First-principles data

clean InN (10-10) facet, reaction GaCl3(g) → GaCl2* + Cl* (dissociative adsorption; GaCl2 goes to the In atom and Cl to the N atom) at two top atoms that face each other across a trough (bare In and bare N), cell cross-section 1.61 nm² parallel to the surface | HSE06-D3(BJ)//r2SCAN+rVV10 (remark: not checked against measurements; a carrier lies partly on the slab's underside; its electronic state is in doubt) | product energy referenced to the separated reactants -1.24 eV
TiAl3 in I4/mmm, Bi migration by the vacancy mechanism, on Al's site, paired with a vacancy of Al | PBEsol on r2SCAN geometries (remark: not checked against measurements) | solute–vacancy binding energy (positive = attractive) 0.48 eV
baddeleyite (ZrO2), Si_Zr–C_O complex, charge +1, spin 1/2, on the O site with 4 Zr at a mean 2.21 Å, about C1 symmetry, nucleus: Zr with 7 O at 2.02 to 2.31 Å, 3.21 Å from the atom with the most spin | DD-PBE0 on HSE06 geometries (remark: this charge is never the stable one) | ⁹¹Zr quadrupole coupling constant CQ -37.6 MHz | spin-up minus spin-down electron count in the atom's Voronoi cell 0.009 electrons
amorphous In-Ga-Zn oxide (In:Ga:Zn = 3:1:1), H atom (neighbours Zn at 1.61 Å (which has 3 O), In at 1.86 Å (4 O); nearest O at 2.13 and 2.73 Å) at interstitial H (charge -1; as H on metal; nearest metals Zn at 1.6 Å, In at 1.9 Å, In at 3.0 Å, In at 3.4 Å and In at 3.5 Å) | r2SCAN (remark: such values missed their lab check, which had only other elements; a learned potential made the glass; usually not the lowest form at this charge) | ²H NMR quadrupolar coupling parameter C_Q 0.072 MHz | quadrupole asymmetry parameter η 0.37
gas-phase proton-transfer reaction Hf(OH)3I + H2O → Hf(OH)4 + HI | transition-state theory with Eckart tunneling on ωB97M-V//ωB97X-D3(BJ) (remark: this method missed its lab check on rates) | common logarithm of the limiting high-pressure reaction probability per collision at 100 °C -7.3 | common logarithm of the limiting high-pressure reaction probability per collision at 200 °C -6.6 | common logarithm of the limiting high-pressure reaction probability per collision at 300 °C -6.2 | common logarithm of the limiting high-pressure reaction probability per collision at 400 °C -5.8
reaction NiCp2* → Ni(cyclo[CCHCHCHCH])(Cp)* + H* on Ni/Si-terminated NiSi(111) precovered with 5.2 Cl per nm², 1.54 nm² of surface per periodic cell | RPBE//rev-vdW-DF2 (remark: the layer rearranges into a higher form than its reference, and a lower one may exist; the search may have missed a lower arrangement of the layer) | ETS(covered) − ETS(clean), both relative to the gas phase 1.22 eV
the reaction (EtCp)* → cyclo[C(CH2CH2)CHCHCHCH]* + H* on Al/Ru-terminated RuAl(110) | r2SCAN+rVV10//rev-vdW-DF2 (remark: the same calculation in rev-vdW-DF2 missed its lab check; the slab's lower magnetic state isn't used) | ETS − EIS, with the adsorbed reactant as initial state 0.47 eV
Al(acac)Cl adsorbed on Al/Cu-terminated η2-CuAl(001) (axes b < c < a), acac: acetylacetonate | optB88-vdW//rev-vdW-DF2 (remark: the same calculation in rev-vdW-DF2 missed its lab check) | E_form (ref. Al(s), CH4(g), H2O(g), HCl(g), H2(g)) -0.31 eV
layered hexagonal (held flat) ZnO with La on 8.33% of the cation sites and compensating vacancies on 4.17% of the cation sites, stress-free, one quasi-random Zn42La4O48 cell | LDA (remark: not checked against measurements) | energy above the wurtzite phase 126.3 meV per formula unit
amorphous InGaZnO4 with a surface OH density of 6.9 nm⁻², band of the Ga-O stretch of OH bonded to Ga (one mode per cell) at the reacting site after the step O-SiH2(NEt2)* + H2O → O-SiH2(OH)* + HNEt2 (earlier: SiH2(NEt2)2 binds at O-H and loses NEt2 as HNEt2), cell covering 1.2 square nanometres | PBEsol (remark: one small patch, and a learned potential made the glass; the product may have lower forms) | average interatomic distance in the bonds that stretch 1.838 Å
bare anatase TiO2(101), O atom (bonded to C) of intact adsorbed CO, coverage 0.86 per nm² | r2SCAN on r2SCAN+rVV10 geometries (remark: less sure, as electrons probably drifted into a level that the hole pulls down) | Bader charge of O with the core hole (hole charge included) -0.62 e | number of electrons gained by the adsorbate on core-hole formation from Bader analysis, which overestimates the charge transfer 0.40
aqueous [Zn(C6H8N3O2)(H2O)3]⁺, octahedral, singlet, ligand bound by 1 amine N, 1 carboxyl O and 1 ring N, protonated at ring N; ligand, in any protonation state: L-histidinate | ωB97M-V/SMD//B3LYP-D4 with no outer waters | energy of the highest occupied molecular orbital -8.965 eV | LUMO energy (may be a diffuse state) 0.446 eV | implicit-solvent free energy of solvation -375.1 kJ/mol | dipole moment about the center of mass 16.99 D
monoclinic-phase (001) HfO2 on top of a-SiO2, O vacancy (charge 0; 3.5 Å into the monoclinic HfO2 from the interface; nearest its centre are Hf at 2.0 Å, Hf at 2.0 Å and Hf at 2.1 Å) in a stack | PBEsol on HSE06 geometries (remark: atoms' shifts narrowly missed their lab check; one small model of the interface) | defect-induced O 1s core-level binding-energy shift without final-state effects, for an individual atom 3.6 Å from the defect centre 0.04 eV | mean initial-state Hf 4f core-level shift (CLS) in binding energy due to the defect for 2 atoms at 3.7 Å from its centre 0.02 eV
a-InGaZnO (In:Ga:Zn = 5:1:6), In atom (bonded to 6 O; 3.85 Å from the defect) at interstitial H (charge -1; as H on metal; nearest metals Zn at 1.6 Å, Zn at 1.9 Å, In at 2.0 Å, Zn at 2.2 Å and In at 3.4 Å) | r2SCAN (remark: such values missed their lab check, which had only other elements; a learned potential made the glass; usually not the lowest form at this charge) | C_Q(¹¹⁵In) 157 MHz | quadrupole asymmetry parameter η 0.21
a-Al2O3/a-InGaZnO4 stack, Zn atom (bonded to 4 O at 1.87 to 2.16 Å; 2.3 Å from the defect's centre; 0.8 Å into the amorphous InGaZnO4 from the interface) at an O vacancy (charge +2; 0.2 Å into the amorphous InGaZnO4 from the interface) in a stack | r2SCAN ΔSCF on HSE06 geometries (remark: atoms' shifts narrowly missed their lab check; one small model of the interface; includes a wider rearrangement of the stack) | ΔBE(Zn 2p) vs. the interior mean of defect-free amorphous InGaZnO4 0.53 eV
reaction Al(C2H5)2(EtCp)* → Al(C2H5)(EtCp)* + C2H5* on Al-terminated NiAl(100) | RPBE//rev-vdW-DF2 | transition-state level on the energy profile, with the gas-phase reactant as zero -0.28 eV
a 2-atom Nb cluster on bare β-Mo2N(001), lowest form found, unreacted with the surface | PBEsol (remark: the same calculation in r2SCAN+rVV10 missed its lab check; rests on an intact structure that is metastable against reacting with the surface; the program warned about an electronic state) | energy released per atom on forming the adsorbed cluster from free gas-phase atoms (positive if exothermic) 6.37 eV
H-covered 4H-SiC(0001), reaction SiH2(g) + H* → SiH3* (insertion in a surface bond) at a surface Si atom, 0.98 nm² cell | r2SCAN+rVV10 (remark: not checked against measurements; a structure isn't fully relaxed) | product energy referenced to the separated reactants, at the energetically preferred site found -2.65 eV
bare InAs(110) surface, etch step *InCl + Cl2(g) → *InCl-Cl + Cl (on 1 As), where Cl is shared with In (Cl2 splitting its Cl-Cl bond; once the site has reacted with 1 Cl2), simulation cell with a 1.57 nm² cross-section parallel to the surface | ωB97M-V//r2SCAN+rVV10 (remark: not checked against measurements) | energy of reaction, separated reactants to product -2.39 eV
diamond cubic Si in Fd-3m, Se on Si's site next to Te on Si's site, charge +1, spin 1/2, about C3v symmetry, nucleus: Se with 3 Si at 2.41 to 2.42 Å, part of the defect, 2.41 Å from the atom with the most spin | PBEsol on HSE06 geometries (remark: probably depends on the cell's size; sensitive to the k-mesh) | spin-up minus spin-down electron count in the atom's Voronoi cell 0.031 electrons
hydroxylated wurtzite ZnO(0001), with 5.6 bridging OH per nm², surface Zn atom (bonded to 3 O; 1.4 Å below the adsorbate-free surface's top heavy atom) beside reacted SiH3(NiPr2) (split into C6H16NSi (on O) and H (on Zn)), coverage 0.92 per nm² | r2SCAN ΔSCF on r2SCAN+rVV10 geometries (remark: its lab check passed, but had no case like this; the slab has an unscreened polarization field; other products may be lower) | final-state contribution to the Zn 2p3/2 core-level shift relative to the substrate peak -0.09 eV
amorphous In-Ga-O with In:Ga = 1:2, O atom (bonded to 2 In and 1 Ga; 2.87 Å from the defect) at an O vacancy with two H 3.5 and 4.1 Å away (charge 0; as two H on metals; the missing O was bonded to 1 In and 2 Ga; the metals nearest to the vacant site are Ga at 2.0 Å, In at 2.0 Å, Ga at 2.3 Å, In at 3.0 Å and In at 3.5 Å) | LAK on r2SCAN geometries (remark: such values missed their lab check; a learned potential made the glass) | C_Q(¹⁷O) 5.10 MHz
solid Ti(C4H10Se)2Cl4 (C4H10Se has SMILES CC[Se]CC), molecular crystal, SG P21/c, 4 f.u./primitive cell | rev-vdW-DF2 | lowest non-acoustic phonon frequency at the Gamma point 13 1/cm
interstitially incorporated Pt in amorphous Si2N2O, charge state 0, averaged over the lowest-energy site in each cell | DD-PBE0 on r2SCAN geometries (remark: not checked against measurements; a learned potential made the glass; the guest binds to a flaw of the glass in some cells) | E_sol (ref. free Pt atom) -3.47 eV
monolayer PtSe2 on a polar monolayer of α-In2Se3-type Al2Se3, 1×1 on 1×1 cells, the polar layer strained to fit, the polar layer's dipole towards PtSe2, which lies on its fourfold side | rev-vdW-DF2 (remark: not checked against measurements) | conduction band edge Ec of PtSe2 with respect to the vacuum level beneath the polar layer -6.097 eV
(101)-oriented alpha-cristobalite SiO2 with 4.9 Q3 Si-OH surface sites per nm², band of the N-C stretch of CH3 bonded to N (mixed with the N-C stretch of CH2 bonded to C and N; the higher in wavenumber of 2 such; one mode per cell) at the reacting site after the step O-H* + Hf(NEtMe)4 → O-Hf(NEtMe)3* + HNEtMe, cell covering 1.6 square nanometres | rev-vdW-DF2 (remark: not checked against measurements; the product may have lower forms) | IR intensity per cell from the dynamic dipole normal to the surface 12 km/mol
periclase (MgO), V_O–Na_Mg complex, charge 0, spin 1/2, about C4v symmetry, nucleus: Mg with 5 O at 2.03 to 2.09 Å, with the most spin | r2SCAN on HSE06 geometries (remark: the isotropic part lacks core polarization) | ²⁵Mg Fermi contact term a_iso -15.1 MHz | ²⁵Mg axial hyperfine parameter b (A∥ = a + 2b) -1.84 MHz
joint attack of aqueous HF and H3O⁺ on cluster-modeled low-k organosilicate (Si(OSiH3)2(CH3)-OSiH3) with Si-O bond rupture, 3 additional explicit water molecules, 1 M preassociated etchant, associative pathway | ωB97M-V/C-PCM//B3LYP-D4 (remark: this method missed its lab check; in ωB97M-V/SMD it lies below a neighboring minimum, so is no barrier from that side) | ΔG‡(TS2, H transfer) measured from the separated reactants at 25 °C 90.1 kJ/mol | free energy of the third transition state (Si-O bond breaking) with respect to the isolated reactants at 25 °C 64.5 kJ/mol
initially bare monoclinic HfO2 (-111) surface at a HBr coverage of 5.3 nm⁻², removal of one surface atom as HfBr4(g), simulation cell with a 1.31 nm² cross-section parallel to the surface | HSE06//r2SCAN+rVV10 (remark: not checked against measurements; a rebuilt layer, which a real surface needn't reach; an upper bound) | E_removal (easiest site found, any ligands from the surface) 4.78 eV
zinc-blende GaSb in F-43m, vacancy of Ga next to a vacancy of Sb, charge -2 | r2SCAN | q_Bader(Ga) averaged over 3 atoms 5.3 Å from the defect center 0.29 e
amorphous In-Zn oxide (In:Zn = 1:5), O atom (bonded to 1 In and 2 Zn; to 1 In and 3 Zn without the defect; 2.26 Å from the defect) at an O vacancy holding one H (charge +1; as H on metal; the missing O was bonded to 1 In and 3 Zn; nearest metals Zn at 2.1 Å, Zn at 2.2 Å, Zn at 2.4 Å, In at 2.4 Å and Zn at 3.1 Å) | LAK on r2SCAN geometries (remark: such values missed their lab check; a learned potential made the glass) | C_Q(¹⁷O) -3.53 MHz
bare Mo(110), band of the antisymmetric deformation of CH3 bonded to three Mo (mixed with the umbrella of CH3 bonded to three Mo; the lower in wavenumber of 2 such; one mode per cell) at the reacting site after the step Pt(MeCp)Me3 → Pt(MeCp)Me2* + Me*, 1.1 nm² cell | PBEsol (remark: such values missed their lab check in r2SCAN+rVV10; other bonds also changed, which the equation doesn't show; the product may have lower forms) | harmonic wavenumber 1132 1/cm